Calculated properties

* uncovered (0001) face of ruthenium, F atom (in F3S; bonded to S; one of 3 alike) of reacted SF6 (split into F3S (on Ru) and 3 × F (on Ru)), surface coverage 0.99 nm⁻²: r2SCAN ΔSCF on r2SCAN+rVV10 geometries (remark: its lab check passed, but had no case like this; other products may be lower) F 1s binding energy (referenced to the Fermi level, calibrated to one measured line) 686.09 eV
* bare a-InGaZnO4 surface, F atom (bonded to Ga of the surface; F-surface Ga 1.74 Å) of reacted XeF2 (split into Xe (on Zn) and 2 × F (on Ga)), surface coverage 0.86 nm⁻²: r2SCAN ΔSCF on r2SCAN+rVV10 geometries (remark: its lab check passed, but had no case like this; one small patch, and a learned potential made the glass; other products may be lower) F 1s BE (vs. E_vac of the adsorbate-free surface, one-point calibration to experiment) 690.21 eV
* dehydrated a-SiO2 (strained, exposed Si sites, 1.4 free OH nm⁻²), F atom (in F3Si; bonded to Si; one of 3 alike) of reacted SiF4 (split into F3Si (on O) and F (on Si)), surface coverage 0.69 nm⁻²: r2SCAN ΔSCF on r2SCAN+rVV10 geometries (remark: its lab check passed, but had no case like this; one small patch, and a learned potential made the glass; the surface is metastable, as it has a lower form; other products may be lower) F 1s BE (vs. E_vac of the adsorbate-free surface, one-point calibration to experiment) 693.29 eV
* Si(100)-(2×1), with one Cl on each dimer atom, F atom (in C2HF3O2; bonded to C; one of 3 alike) of reacted CF3COOH (inserted into a surface Si-Si bond), coverage 0.85 per nm²: HSE06 ΔSCF on r2SCAN+rVV10 geometries (remark: other products may be lower) F 1s BE (vs. E_vac of the adsorbate-free surface, one-point calibration to experiment) 693.16 eV
* uncovered (0001) face of cobalt, F atom (bonded to 3 Co of the surface) of the adsorbed product of the step MoF6 → MoF5* + F*, surface coverage 1.19 nm⁻²: r2SCAN ΔSCF on r2SCAN+rVV10 geometries (remark: its lab check passed, but had no case like this; the product may have lower forms) F 1s binding energy (referenced to the Fermi level, calibrated to one measured line) 683.73 eV
* AlN(0001) with its top Al layer fully capped by NH2 and NH3 in a 3:1 ratio, F atom (no bond to the surface; accepting 3 H bonds from N) of reacted hexafluorobutadiene (split into C4HF5 (with H from the slab, on N) and F (with no bond to the surface)), surface coverage 1.00 nm⁻²: r2SCAN ΔSCF on r2SCAN+rVV10 geometries (remark: its lab check passed, but had no case like this; the slab has an unscreened polarization field; the slab's own field lowers the top's lines by roughly 0.55 eV against the substrate's; other products may be lower) F 1s BE (vs. E_vac of the adsorbate-free surface, one-point calibration to experiment) 686.31 eV
* hydroxylated α-Al2O3 (0001) facet with bridge-bonded OH at a surface concentration of 15.3/nm², F atom (in C2F3O2; bonded to C; accepting an H bond from O; one of 3 alike) of the adsorbed product of the step OH* + CF3COOH → O2CCF3* + H2O, surface coverage 0.73 nm⁻²: HSE06 ΔSCF on r2SCAN+rVV10 geometries (remark: its lab check passed, but had no case like this; the product may have lower forms) F 1s BE (vs. E_vac of the adsorbate-free surface, one-point calibration to experiment) 692.54 eV
* Mo(110)-(2×1)-O (θ = 1/2, 3-fold hollow sites), F atom (bonded to Mo, and to 2 Mo of the surface; one of 2 alike) of intact adsorbed MoF6, surface coverage 0.89 nm⁻²: r2SCAN ΔSCF on r2SCAN+rVV10 geometries (remark: its lab check passed, but had no case like this; partly dissociated, with a bond stretched by over 18%; at best metastable, as a reacted form is lower; a bond of the surface opens) F 1s binding energy (referenced to the Fermi level, calibrated to one measured line) 684.61 eV
* (0001)-oriented β-Si3N4 with surface concentrations of 6.0 × 10¹⁴ NH2/cm² and 6.0 × 10¹⁴ NH/cm², F atom (in F4H2NW; bonded to W; accepting an H bond from N; one of 3 alike) of the adsorbed product of the step N-WF5* + NH3 → N-WF4(NH2)* + HF (earlier: WF6 binds at N-H and loses F as HF), surface coverage 0.67 nm⁻²: HSE06 ΔSCF on r2SCAN+rVV10 geometries (remark: its lab check passed, but had no case like this; the product may have lower forms) F 1s BE (vs. E_vac of the adsorbate-free surface, one-point calibration to experiment) 688.14 eV
* bare MgO(100), F atom (bonded to 5 Mg of the surface) of reacted CF2 (split into CO (with O from the slab, on Mg) and 2 × F (on Mg)), coverage 0.71 per nm²: r2SCAN ΔSCF on r2SCAN+rVV10 geometries (remark: its lab check passed, but had no case like this; other products may be lower) F 1s BE (vs. E_vac of the adsorbate-free surface, one-point calibration to experiment) 690.25 eV
* SiO2 on the polar faces of 4H-SiC (model 2), added F atom (bonded to 1 Si at 1.59 Å; 0.7 Å into the amorphous SiO2 from the interface at the Si face (0001) of 4H-SiC) at a Si dangling bond (backed by three C) with added F (charge 0; 0.1 Å into the 4H-SiC from the interface at the Si face (0001) of 4H-SiC) in a stack: HSE06 ΔSCF (remark: atoms' shifts narrowly missed their lab check; one small model of the interface) EB(F 1s) relative to E_VBM(4H-SiC), calibrated to one measured peak 684.03 eV
* OH-covered 4H-SiC (0001) face (one OH per topmost silicon atom), F atom (bonded to Hf; accepting an H bond from O; one of 3 alike) of intact adsorbed HfF4, surface coverage 1.02 nm⁻²: HSE06 ΔSCF on r2SCAN+rVV10 geometries (remark: its lab check passed, but had no case like this; an idealized termination) F 1s BE (vs. E_vac of the adsorbate-free surface, one-point calibration to experiment) 689.12 eV
* clean NiSi(010) slab (Miller indices referred to the Pnma cell with b shortest), F atom (in CH2F; bonded to C) of reacted CH2F2 (split into CH2F (on Si) and F (on Si)), surface coverage 0.89 nm⁻²: PBEsol ΔSCF on r2SCAN+rVV10 geometries (remark: its lab check passed, but had no case like this; the thin slab distorts; the surface is metastable, as it has a lower form; other products may be lower) F 1s binding energy (referenced to the Fermi level, calibrated to one measured line) 685.46 eV
* surface-hydroxylated m-ZrO2(-111) (4.5 OH_br/nm²), F atom (bonded to Zr of the surface; one of 2 alike) of reacted XeF2 (split into Xe (with no bond to the surface) and 2 × F (on Zr)), surface coverage 0.75 nm⁻²: PBEsol ΔSCF on r2SCAN+rVV10 geometries (remark: its lab check passed, but had no case like this; other products may be lower) F 1s BE (vs. E_vac of the adsorbate-free surface, one-point calibration to experiment) 688.32 eV
* (001)Si/Si4O5N2 structure, added F atom (bonded to 1 Si at 1.60 Å; 4.1 Å into the amorphous Si4O5N2 from the interface) at a Si dangling bond (backed by two N and one O) with added F (charge 0; 4.1 Å into the amorphous Si4O5N2 from the interface) in a stack: r2SCAN ΔSCF on HSE06 geometries (remark: atoms' shifts narrowly missed their lab check; one small model of the interface) Si-VBM-referenced F 1s binding energy Eb with single-line calibration to experiment 686.25 eV
* clean monoclinic HfO2(-111) surface, F atom (bonded to C; one of 5 alike) of intact adsorbed hexafluoroacetylacetone (enol), surface coverage 0.76 nm⁻²: r2SCAN ΔSCF on r2SCAN+rVV10 geometries (remark: its lab check passed, but had no case like this; at best metastable, as a reacted form is lower) F 1s BE (vs. E_vac of the adsorbate-free surface, one-point calibration to experiment) 693.42 eV
* clean RuAl(110), F atom (in F4W; bonded to W, and to Al of the surface) of reacted WF6 (split into F4W (on Al and Ru) and 2 × F (on Al and Ru)), surface coverage 1.00 nm⁻²: PBEsol ΔSCF on r2SCAN+rVV10 geometries (remark: its lab check passed, but had no case like this; other products may be lower) F 1s binding energy (referenced to the Fermi level, calibrated to one measured line) 685.21 eV
* a-Al2O3 on monolayer MoS2, added F atom (bonded to 1 Al at 1.66 Å; 0.8 Å into the amorphous Al2O3 from the interface) at an O dangling bond (backed by one Al) with F in place of the O (charge 0; 0.8 Å into the amorphous Al2O3 from the interface) in a stack: HSE06 ΔSCF on HSE06+D3(BJ) geometries (remark: atoms' shifts narrowly missed their lab check; one small model of the interface) core-level F 1s binding energy (from the valence band maximum of monolayer MoS2, calibrated to one measured line) 683.44 eV
* crystalline Si(001) with a nitrided SiO2 overlayer, added F atom (bonded to 1 Si at 1.66 Å; 0.9 Å into the Si from the interface) at a regular Si-Si bond with added F (charge +1; 1.2 Å into the Si from the interface) in a stack: HSE06 ΔSCF (remark: atoms' shifts narrowly missed their lab check; one small model of the interface) Si-VBM-referenced F 1s binding energy Eb with single-line calibration to experiment 686.23 eV
* clean CoSi2(111) with the surface stacking sequence Si/Co/Si, F atom (in F3S; bonded to S; one of 3 alike) of reacted SF6 (split into F3S (on Co) and 3 × F (on Si)), surface coverage 0.91 nm⁻²: PBEsol ΔSCF on r2SCAN+rVV10 geometries (remark: its lab check passed, but had no case like this; other products may be lower) F 1s binding energy (referenced to the Fermi level, calibrated to one measured line) 686.36 eV
* uncovered (110) face of tungsten, F atom (bonded to 2 W of the surface; one of 2 alike) of reacted hexafluorobutadiene (split into 3 × F (on W) and C4F3 (on W)), surface coverage 0.88 nm⁻²: r2SCAN ΔSCF on r2SCAN+rVV10 geometries (remark: its lab check passed, but had no case like this; other products may be lower) F 1s binding energy (referenced to the Fermi level, calibrated to one measured line) 684.13 eV
* gaseous carbon tetrafluoride (CF4), F atom (bonded to C; one of 4 alike), one molecule in free space: HSE06 ΔSCF on r2SCAN+rVV10 geometries vacuum-referenced F 1s core-level binding energy calibrated against one experimental peak 695.42 eV, F 1s XPS chemical shift referenced to the F atom bonded to H in the free HF molecule 1.11 eV
* clean NiAl(110), F atom (bonded to W, and to Al of the surface; F-W 2.07 Å, F-surface Al 1.86 Å; one of 2 alike) of intact adsorbed WF6, surface coverage 1.08 nm⁻²: r2SCAN ΔSCF on r2SCAN+rVV10 geometries (remark: its lab check passed, but had no case like this; partly dissociated, with a bond stretched by over 18%; may be in another magnetic state; at best metastable, as a reacted form is lower) F 1s binding energy (referenced to the Fermi level, calibrated to one measured line) 685.15 eV
* amorphous Al2O3 on bixbyite In2O3(001), added F atom (bonded to 2 In at 2.10 to 2.38 Å with an angle of 100°; 0.3 Å into the bixbyite In2O3 from the interface) at an O vacancy with added 2 F (charge 0; 0.8 Å into the amorphous Al2O3 from the interface) in a stack: HSE06 ΔSCF (remark: atoms' shifts narrowly missed their lab check; one small model of the interface; includes a wider rearrangement of the stack) core-level F 1s binding energy (from the valence band maximum of bixbyite In2O3, calibrated to one measured line) 681.32 eV